{"compound": "AuAgMg2Ba", "space_group": "I4mm, #107", "method": "HISS+SOC", "computed band gap [eV]": 0.00}
{"compound": "AuRb5O2Te", "space_group": "P4/mmm, #123", "system": "on the lattice of Rb5AgO2Te", "method": "r²SCAN", "computed band gap [eV]": 1.43}
{"compound": "CdZnRb2OSe2", "space_group": "Cm, #8", "method": "HSE", "computed band gap [eV]": 2.67}
{"compound": "NaCl-type lanthanum monoxide", "system": "+1.5% biaxial strain in the (001) plane", "method": "HSE", "computed band gap [eV]": 0.00, "experiment": "unstrained LaO (NaCl type, Fm-3m): band gap 0 eV (metallic, no gap)"}
{"compound": "InGa2AlAs4", "space_group": "Pmm2", "method": "M08-HX", "computed band gap [eV]": 3.75}
{"compound": "KBiZr2O6", "space_group": "P4mm", "system": "on the lattice of KBiTi2O6", "method": "HSE", "remark": "doubtful: it relaxed to a cell whose proportions differ from the given one's by over 8%", "computed band gap [eV]": 4.21}
{"compound": "BaPt4Cd", "space_group": "F-43m", "system": "+1% biaxial strain in the (001) plane", "method": "HSE", "computed band gap [eV]": 0.00}
{"compound": "magnesium oxide", "method": "r²SCAN", "computed band gap [eV]": 5.68, "experiment": "band gap 7.8 eV (direct)"}